DFT results

| Formula | Space group | System | Method | Vacuum work function [eV] |
|---|---|---|---|---|
| Sn4SbPTe4 | C2/m | (0 0 1) face | DFT-r2SCAN | 4.00 |
| ZrTe2Se | P2_1/m | (1 0 1) face | r²SCAN+D4 | 4.64 |
| InY3N2 | P6_3/mmc | (10-10) face | DFT-r2SCAN | 2.90 |
| Cu3Ba2 | R-3m | (0001) face | r²SCAN+rVV10 | 2.66 |